Calculated properties

PtCu6 (P-1) by GFN1-xTB (tight binding) → atomic volume 14.4 Å³ per atom